Calculated properties

[LAK on r2SCAN geometries] low-density amorphous InGaZnO₄ (5.53 g/cm³), O atom (neighbours Ga at 1.86 Å (which has 4 O), In at 2.10 Å (4 O), In at 2.12 Å (5 O); 2.66 Å from the defect) at an O vacancy holding one H (charge 0; as H on metal; the missing O was bonded to 1 In, 1 Ga and 1 Zn; nearest metals Ga at 1.7 Å, Zn at 2.2 Å, In at 2.3 Å, Ga at 2.8 Å and Ga at 3.3 Å) (remark: not checked against measurements; a learned potential made the glass; it may ionize in a larger cell; this form is never the stable one in HSE06): oxygen-17 isotropic hyperfine coupling (HFC) = -79.0 MHz, principal ¹⁷O hyperfine coupling constant of smallest magnitude = -68.0 MHz, principal ¹⁷O HFCC (middle in magnitude) = -68.0 MHz, ¹⁷O HFC tensor principal value of greatest magnitude = -101 MHz
[HSE06 on r2SCAN geometries] Ga-Zn-O in the amorphous phase (Ga:Zn at. ratio 5:1), O atom (neighbours Ga at 1.84 Å (which has 4 O), Ga at 1.85 Å (4 O), Ga at 1.92 Å (5 O); 2.44 Å from the defect) at interstitial H (charge 0; as unbonded H; nearest metals Zn at 2.4 Å, Ga at 2.6 Å, Ga at 2.7 Å, Ga at 2.7 Å and Ga at 2.8 Å) (remark: a learned potential made the glass; this form is never the stable one in HSE06): oxygen-17 isotropic hyperfine coupling (HFC) = -27.8 MHz, principal ¹⁷O hyperfine coupling constant of smallest magnitude = -22.1 MHz, principal ¹⁷O HFCC (middle in magnitude) = -22.2 MHz, ¹⁷O HFC tensor principal value of greatest magnitude = -39.2 MHz
[LAK on r2SCAN geometries] amorphous In-Ga-Zn-O (In:Ga:Zn = 3:2:1), O atom (neighbours Ga at 1.90 Å (which has 3 O), Ga at 1.90 Å (4 O), In at 2.18 Å (5 O), In at 2.53 Å (6 O); 3.23 Å from the defect) at an O vacancy with one H 3.4 Å away (charge 0; as H on metal; the missing O was bonded to 1 Ga and 3 Zn; the metals nearest to the vacant site are Zn at 1.7 Å, Ga at 1.8 Å, Zn at 2.0 Å, In at 3.2 Å and Ga at 3.5 Å) (remark: not checked against measurements; a learned potential made the glass; this form is never the stable one in HSE06): oxygen-17 isotropic hyperfine coupling (HFC) = -38.8 MHz, principal ¹⁷O hyperfine coupling constant of smallest magnitude = -26.6 MHz, principal ¹⁷O HFCC (middle in magnitude) = -26.8 MHz, ¹⁷O HFC tensor principal value of greatest magnitude = -63.0 MHz
[HSE06 on r2SCAN geometries] amorphous In-Zn oxide (In:Zn = 2:1), O atom (neighbours In at 2.07 Å (which has 3 O), Zn at 2.20 Å (4 O), In at 2.21 Å (6 O), In at 2.21 Å (6 O); 3.89 Å from the defect) at an O vacancy holding one H (charge 0; as H on metal; the missing O was bonded to 3 In; nearest metals In at 2.1 Å, In at 2.2 Å, In at 2.8 Å, In at 2.9 Å and In at 3.5 Å) (remark: not checked against measurements; a learned potential made the glass; the structure isn't a minimum in HSE06; this form is never the stable one in HSE06): oxygen-17 isotropic hyperfine coupling (HFC) = -44.8 MHz, principal ¹⁷O hyperfine coupling constant of smallest magnitude = -29.4 MHz, principal ¹⁷O HFCC (middle in magnitude) = -29.8 MHz, ¹⁷O HFC tensor principal value of greatest magnitude = -75.1 MHz